Computed values

r²SCAN+rVV10 predicts that the etch step (*Ge)2(*GeH)Ge• + HCl(g) → (*Ge)2(*GeH)GeCl + H(g) (the dangling bond taking Cl from HCl) on dimerized Ge(100)-(2×1) with one terminal Ge-H bond per dimer atom (1.28 nm² supercell) has a zero-point energy correction to the barrier relative to the adsorbed reactant of -0.15 eV, a ZPE correction to the transition-state energy relative to the separated reactants of -0.13 eV, a ΔE$_{ZPE}$ of adsorption into the pre-reaction state of 0.02 eV and a zero-point correction ΔE$_{ZPE}$ to the energy of reaction from isolated reactants to isolated products of -0.15 eV.